Formula  Symmetry  Case  Method  Remark  Result
hexagonal YAuSn  P6₃mc, no. 186  (101̄0) surface, terminated by a half layer of Y over AuSn  DFT (r2SCAN)  -  work function 2.74 eV
triclinic AlVO₄  P1̄, no. 2  N on the O site, lattice site 2i, frac. coords [0.16, 0.37, 0.67]  r2SCAN with HSE06 band edges  further charges may be stable  zero phonon line (electron capture at charge 0) 2.41 eV; relaxation energy (electron capture at charge 0) 1.01 eV; mean phonon energy (electron capture at charge 0) 79 meV; lower bound on the Huang Rhys factor (electron capture at charge 0) 12.7; classical barrier to nonradiative capture (electron capture at charge 0) 0.49 eV; emission peak if radiative (electron capture at charge 0) 1.40 eV
beta-Si3N4  P63/m  Al on Si's site next to interstitial H  hybrid DFT (HSE06)  -  metastable transition level above valence band (0/-1) 4.87 eV; metastable transition level below conduction band (0/-1) 0.91 eV; metastable transition level above valence band (-1/-2) 3.17 eV; metastable transition level below conduction band (-1/-2) 2.61 eV
AgGa2AsSe2  I-4m2  Ni on Ga's site, in the growth that favours it most  r2SCAN+rVV10 with HSE06 band edges  -  formation energy with Fermi level in mid gap 1.27 eV
monoclinic C₁₄H₁₄Cl₂N₄Zn  P2₁, no. 4  Cl vacancy, on the 2a site, fractional coordinates 0.08, 0.18, 0.37  DD-RSH-CAM  -  transition level above valence band (+1/0) 4.39 eV; transition level below conduction band (+1/0) 2.61 eV; transition level above valence band (0/-1) 5.40 eV; transition level below conduction band (0/-1) 1.59 eV
hexagonal Ti₂AlO  P6₃/mmc, no. 194  dilute Co impurity  DFT (r2SCAN)  it replaces Al  heat of solution at saturation 1.37 eV; change of volume -1.9 Å³ per solute atom; solute moment 2.0 μB
cubic Y₂O₃  Ia3̄, no. 206  Hf on the Y site  hybrid DFT (HSE06)  -  transition level above valence band (+1/0) 5.18 eV; transition level below conduction band (+1/0) 0.47 eV; transition level above valence band (0/-1) 5.45 eV; transition level below conduction band (0/-1) 0.20 eV
orthorhombic BeSiAsP  I2₁2₁2₁, no. 24  O on the As site  hybrid DFT (HSE06)  -  transition level above valence band (+1/0) 1.11 eV; transition level below conduction band (+1/0) 0.42 eV; transition level above valence band (0/-1) 1.11 eV; transition level below conduction band (0/-1) 0.41 eV
trigonal Ca₂MgO₃  P3̄m1, no. 164  (101̄2) surface, terminated by Ca₂MgO₃ over Ca₂MgO₃, from the bulk band edges  DFT (r2SCAN)  -  ionization potential 4.51 eV
triclinic MnMo₂F₁₂  P1̄, no. 2  (001) surface, terminated by F over F and F, from the bulk band edges  r2SCAN+U+rVV10  -  ionization potential 7.71 eV
SrAg2V4O12  P4/nbm  neutral Ag vacancy, Ag-rich  DFT (r2SCAN)  -  unrelaxed formation energy 1.76 eV; change of net moment 1 μB
tetragonal Ca₂ZnSbN  P4/mmm, no. 123  (100) surface, terminated by a half layer of CaSb over CaZnN  DFT (r2SCAN)  -  tensile surface stress averaged over directions 0.1 N/m